{"compound": "a-HfO2 (6.7 OH/nm²)", "system": "O atom (bonded to H and C; donating an H bond to O) of intact adsorbed acetic acid, adsorption density 0.84 nm⁻²", "method": "r2SCAN ΔSCF on r2SCAN+rVV10 geometries", "remark": "its lab check passed, but had no case like this; one small patch, and a learned potential made the glass", "core-level O 1s binding energy (from the vacuum level of the adsorbate-free surface, calibrated to one measured line) [eV]": 538.24, "core-level O 1s binding-energy shift (relative to the substrate's own line) [eV]": 3.89, "initial-state part of the O 1s shift (relative to the substrate's own line) [eV]": 2.51, "final-state (screening) part of the O 1s shift (relative to the substrate's own line) [eV]": 1.38}
{"compound": "Ru(0001) with one fcc-bound H atom per top-layer Ru atom", "system": "O atom (in HO2; bonded to O, and to 2 Ru of the surface) of reacted O2 (turned into HO2 (with H from the slab, on Ru)), adsorption density 0.99 nm⁻²", "method": "RPBE ΔSCF on r2SCAN+rVV10 geometries", "remark": "other products may be lower", "core-level O 1s binding energy (from the Fermi level, calibrated to one measured line) [eV]": 531.32}
{"compound": "bare Si(100), with buckled dimers (p(2×2))", "system": "O atom (in C2F3O2; bonded to C, and to Si of the surface; one of 2 alike) of reacted CF3COOH (split into C2F3O2 (on Si) and H (on Si)), coverage 0.85 per nm²", "method": "r2SCAN ΔSCF on r2SCAN+rVV10 geometries", "remark": "other products may be lower", "core-level O 1s binding energy (from the vacuum level of the adsorbate-free surface, calibrated to one measured line) [eV]": 536.29}
{"compound": "adsorbate-free Rh(111)", "system": "O atom (in C10H10Co2O4; bonded to C, and to Rh of the surface) of reacted dicobalt hexacarbonyl tert-butylacetylene (split into C10H10Co2O4 (on Rh) and 2 × CO (on Rh)), adsorption density 1.01 nm⁻²", "method": "r2SCAN ΔSCF on r2SCAN+rVV10 geometries", "remark": "its lab check passed, but had no case like this; other products may be lower", "core-level O 1s binding energy (from the Fermi level, calibrated to one measured line) [eV]": 530.85}
{"compound": "hydroxyl-covered monoclinic ZrO2(-111) with a bridging OH density of 4.5 × 10¹⁴ cm⁻²", "system": "surface O atom (bonded to 2 H and Zr; donating an H bond to S; 0.5 Å above the adsorbate-free surface's top heavy atom) beside reacted BuSH (split into C4H9S (on Zr) and H (on O)), adsorption density 0.75 nm⁻²", "method": "PBEsol ΔSCF on r2SCAN+rVV10 geometries", "remark": "its lab check passed, but had no case like this; other products may be lower", "core-level O 1s binding energy (from the vacuum level of the adsorbate-free surface, calibrated to one measured line) [eV]": 537.84, "core-level O 1s binding-energy shift (relative to the substrate's own line) [eV]": 3.01}
{"compound": "structurally distorted (100)-oriented cubic TaN with a bare surface", "system": "O atom (bonded to N, and to Ta of the surface) of intact adsorbed N2O, adsorption density 0.65 nm⁻²", "method": "PBEsol ΔSCF on r2SCAN+rVV10 geometries", "remark": "its lab check passed, but had no case like this; the thin slab distorts; the surface is metastable, as it has a lower form; the slab is probably too thin, so it may be 0.4 eV off; at best metastable, as a reacted form is lower", "core-level O 1s binding energy (from the Fermi level, calibrated to one measured line) [eV]": 530.98}
{"compound": "α-Al2O3 (0001) (hydroxylated, bridging OH: 15.3 nm⁻²)", "system": "surface O atom (bonded to H and Al, and to Si of the adsorbate; donating 2 H bonds to O; 0.3 Å above the adsorbate-free surface's top heavy atom) beside intact adsorbed SiH2Cl2, adsorption density 0.73 nm⁻²", "method": "PBEsol ΔSCF on r2SCAN+rVV10 geometries", "remark": "its lab check passed, but had no case like this; a bond of the surface opens", "core-level O 1s binding energy (from the vacuum level of the adsorbate-free surface, calibrated to one measured line) [eV]": 536.98, "core-level O 1s binding-energy shift (relative to the substrate's own line) [eV]": 2.63}
{"compound": "α-cristobalite SiO2(101) with 4.9 single silanols per nm²", "system": "O atom (in C6H20GeHfN3O3; bonded to Ge and Hf; accepting an H bond from O) of the adsorbed product of the step Ge-O-H* + Hf(NMe2)4 → Ge-O-Hf(NMe2)3* + HNMe2 (earlier: GeCl4 binds at O-H and loses Cl as HCl, then H2O replaces the grafted group's Cl with OH, releasing HCl (three times)), coverage 0.61 per nm²", "method": "HSE06 ΔSCF on r2SCAN+rVV10 geometries", "remark": "its lab check passed, but had no case like this; the product may have lower forms", "core-level O 1s binding energy (from the vacuum level of the adsorbate-free surface, calibrated to one measured line) [eV]": 536.31, "core-level O 1s binding-energy shift (relative to the substrate's own line) [eV]": -1.64}
{"compound": "gaseous propionic acid (EtCOOH)", "system": "O atom (bonded to H and C), single molecule in vacuum", "method": "RPBE ΔSCF on r2SCAN+rVV10 geometries", "core-level O 1s binding energy (from the vacuum level, calibrated to one measured line) [eV]": 539.88, "core-level O 1s binding-energy shift (relative to O bonded to 2 H in gaseous H2O) [eV]": -0.02}
{"compound": "AlN(0001), with NH2 on three in four of the top Al atoms and NH3 on the rest", "system": "O atom (bonded to C and Al; accepting 2 H bonds from N) of intact adsorbed AlMe2(OiPr), coverage 1.00 per nm²", "method": "r2SCAN ΔSCF on r2SCAN+rVV10 geometries", "remark": "its lab check passed, but had no case like this; the slab has an unscreened polarization field; the slab's own field lowers the top's lines by roughly 0.55 eV against the substrate's", "core-level O 1s binding energy (from the vacuum level of the adsorbate-free surface, calibrated to one measured line) [eV]": 534.85}
{"compound": "p(2×1)-O/Mo(110) (0.5 ML, threefold hollow)", "system": "O atom (bonded to C; O-C 1.13 Å) of intact adsorbed Mo(CO)6, adsorption density 0.89 nm⁻²", "method": "r2SCAN ΔSCF on r2SCAN+rVV10 geometries", "remark": "its lab check passed, but had no case like this; at best metastable, as a reacted form is lower", "core-level O 1s binding energy (from the Fermi level, calibrated to one measured line) [eV]": 533.09}
{"compound": "adsorbate-free Ir(111)", "system": "O atom (bonded to H and C, and to Ir of the surface) of intact adsorbed iPrOH, adsorption density 0.98 nm⁻²", "method": "r2SCAN ΔSCF on r2SCAN+rVV10 geometries", "core-level O 1s binding energy (from the Fermi level, calibrated to one measured line) [eV]": 532.54}
{"compound": "SiO2/Si0.75Ge0.25(001) strained to Si", "system": "mean line of the regular O atoms inside the amorphous SiO2 in a stack", "method": "HSE06 ΔSCF", "remark": "one small model of the interface; the alloy is an ordered stand-in", "core-level O 1s binding energy (from the valence band maximum of Si0.75Ge0.25, calibrated to one measured line) [eV]": 532.59}
{"compound": "monoclinic HfO2(010) sandwiched between TiN(001) electrodes", "system": "O atom (bonded to 4 Hf at 2.13 to 2.46 Å and 1 Ti at 2.30 Å; 2.2 Å into the monoclinic HfO2(010) from the electrode's outer plane) in a stack", "method": "PBEsol ΔSCF on r2SCAN geometries", "remark": "atoms' shifts narrowly missed their lab check; one small model of the interface; the stack has a lower, rebuilt form; the oxide's binding energies are probably too high", "core-level O 1s binding energy (from the Fermi level, calibrated to one measured line) [eV]": 531.85}
{"compound": "bare NiAl(110)", "system": "O atom (bonded to C, and to Al of the surface; one of 2 alike) of intact adsorbed CO2, coverage 1.08 per nm²", "method": "r2SCAN ΔSCF on r2SCAN+rVV10 geometries", "remark": "its lab check passed, but had no case like this; at best metastable, as a reacted form is lower", "core-level O 1s binding energy (from the Fermi level, calibrated to one measured line) [eV]": 531.06}
{"compound": "amorphous SiO2 between Pt(111) electrodes", "system": "mean line of the regular O atoms 3 to 5.5 Å from the metal in the amorphous SiO2 in a stack", "method": "r2SCAN ΔSCF", "remark": "one small model of the interface; the stack has a lower, rebuilt form; the oxide's binding energies are probably too high", "core-level O 1s binding energy (from the Fermi level, calibrated to one measured line) [eV]": 532.08}
{"compound": "β-Si3N4(0001) with 6.0 NH2 and 6.0 NH per nm²", "system": "O atom (in C5MoO5; bonded to C; 5.4 Å above the adsorbate-free surface's top heavy atom) of the adsorbed product of the step Mo(CO)6 → Mo(CO)5* + CO, coverage 0.67 per nm²", "method": "r2SCAN ΔSCF on r2SCAN+rVV10 geometries", "remark": "its lab check passed, but had no case like this; the product may have lower forms", "core-level O 1s binding energy (from the vacuum level of the adsorbate-free surface, calibrated to one measured line) [eV]": 536.64}
{"compound": "hydroxylated (0001) surface of wurtzite ZnO with 5.6 bridging OH groups per nm²", "system": "surface O atom (bonded to H and Zn, and to Ga of the adsorbate; 0.7 Å above the adsorbate-free surface's top heavy atom; one of 2 alike) beside reacted GaMe3 (split into C2H6Ga (on O) and CH3 (on Zn)), adsorption density 0.92 nm⁻²", "method": "HSE06 ΔSCF on r2SCAN+rVV10 geometries", "remark": "its lab check passed, but had no case like this; the slab has an unscreened polarization field; the slab's own field lowers the top's lines by roughly 0.2 eV against the substrate's; other products may be lower", "core-level O 1s binding energy (from the vacuum level of the adsorbate-free surface, calibrated to one measured line) [eV]": 534.78, "core-level O 1s binding-energy shift (relative to the substrate's own line) [eV]": 1.67}
{"compound": "hydroxylated anatase TiO2(001), with 4.7 terminal OH per nm²", "system": "surface O atom (bonded to H and Ti, and to Ti of the adsorbate; donating an H bond to O; 0.2 Å below the adsorbate-free surface's top heavy atom) beside the adsorbed product of the step O-Ti(NMe2)3* + H2O → O-Ti(NMe2)2(OH)* + HNMe2 (earlier: Ti(NMe2)4 binds at O-H and loses NMe2 as HNMe2), coverage 0.78 per nm²", "method": "HSE06 ΔSCF on r2SCAN+rVV10 geometries", "remark": "its lab check passed, but had no case like this; the real surface's full reconstruction is left out; the product may have lower forms", "core-level O 1s binding energy (from the vacuum level of the adsorbate-free surface, calibrated to one measured line) [eV]": 536.90, "core-level O 1s binding-energy shift (relative to the substrate's own line) [eV]": 1.15}
{"compound": "clean MgO(100)", "system": "O atom (bonded to C, and to Mg of the surface; O-C 1.16 Å, O-surface Mg 2.35 Å; one of 2 alike) of intact adsorbed W(CO)6, adsorption density 0.71 nm⁻²", "method": "HSE06 ΔSCF on r2SCAN+rVV10 geometries", "remark": "its lab check passed, but had no case like this", "core-level O 1s binding energy (from the vacuum level of the adsorbate-free surface, calibrated to one measured line) [eV]": 537.34, "core-level O 1s binding-energy shift (relative to the substrate's own line) [eV]": 3.64}
{"compound": "Mo(110)/monoclinic HfO2(010)/Mo(110) with an excess of 5.6 O atoms nm⁻²", "system": "O atom (bonded to 1 Mo at 2.02 Å and 2 Hf at 2.04 to 2.05 Å; 1.9 Å into the monoclinic HfO2(010) from the electrode's outer plane) in a stack", "method": "LAK ΔSCF on r2SCAN geometries", "remark": "atoms' shifts narrowly missed their lab check; one small model of the interface; the oxide's binding energies are probably too high", "core-level O 1s binding energy (from the Fermi level, calibrated to one measured line) [eV]": 530.35}
{"compound": "clean (010) face of orthorhombic NiSi (Pnma, shortest axis b)", "system": "O atom (bonded to 2 Si and Ni of the surface) of reacted O3 (split into O (on Si) and 2 × O (on Ni and Si)), adsorption density 0.89 nm⁻²", "method": "RPBE ΔSCF on r2SCAN+rVV10 geometries", "remark": "its lab check passed, but had no case like this; the thin slab distorts; the surface is metastable, as it has a lower form; other products may be lower", "core-level O 1s binding energy (from the Fermi level, calibrated to one measured line) [eV]": 531.02}
{"compound": "bare Co(0001)", "system": "O atom (bonded to H and C, and to Co of the surface) of intact adsorbed MeOH, coverage 1.19 per nm²", "method": "PBEsol ΔSCF on r2SCAN+rVV10 geometries", "core-level O 1s binding energy (from the Fermi level, calibrated to one measured line) [eV]": 533.12}
{"compound": "adsorbate-free W(110)", "system": "O atom (in ClMoO2; bonded to Mo, and to 2 W of the surface) of the adsorbed product of the step MoO2Cl2 → MoO2Cl* + Cl*, adsorption density 0.88 nm⁻²", "method": "r2SCAN ΔSCF on r2SCAN+rVV10 geometries", "remark": "its lab check passed, but had no case like this; the product may have lower forms", "core-level O 1s binding energy (from the Fermi level, calibrated to one measured line) [eV]": 530.59}